Simulation summary

1. Rb3La3HfTe8 (space group #166): r2SCAN+rVV10 4p-projected electron count per Rb site in the occupied bands 6.0, centroid of the occupied Rb 4p PDOS (E_VBM = 0) -10.96 eV, 5d-projected electron count per La site in the occupied bands 1.8, 4f-projected electron count per La site in the occupied bands 0.2, centroid of the occupied La 4f PDOS (E_VBM = 0) -0.83 eV, 5d-projected electron count per Hf site in the occupied bands 2.6